According to DFT (PBEsol), Pt6GeIn in No. 123 (at 1.5 gigapascals) has a volume of 15.3 Å^3/atom. At the r2SCAN meta-GGA level, In2O3 in No. 115 (using the Gd2O3 cell parameters) shows a frequency of the lowest Γ-point optical mode (negative values denote imaginary frequencies) of -163.8 1/cm.